Simulation summary

According to transition-state theory on rev-vdW-DF2//r2SCAN+rVV10, (1,3-cyclohexadiene)(p-cymene)ruthenium adsorbed on a full inhibitor layer of acetic acid (bound by AcOH + OH* → C2H3O2* + H2O; 3.4 per nm²) on amorphous SiO₂ with 4.1×10¹⁴ OH/cm² (1.45 nm² cell) (remark: not checked against measurements; one patch of a glass that a learned potential made; the slab has a lower form; with estimated vibrations) has an activation energy of non-dissociative desorption at 250 °C (Arrhenius) of 0.65 eV, a log10(k_des/s⁻¹) for molecular desorption at 150 °C of 11.2 and a log10(k_des/s⁻¹) for molecular desorption at 250 °C of 12.7.